Computed values

Crystal, Space group, Case, Functional, Remark, Result
ZnAg4Sr, P-6m2, ε_biax = +3% in the (0001) plane, optB88-vdW, -, volume 22.6 A^3/atom
Nb4Al3, P6/mmm, -, GGA-PBEsol, -, volume 16.4 A^3/atom
GaAl5In2Te4S4, Cm, -, B3LYP, -, calculated bandgap energy 1.10 eV
ZrNa2TeO6, R-3, -, GGA-PBEsol, without LO-TO splitting, highest optical phonon frequency at Γ 835 cm^-1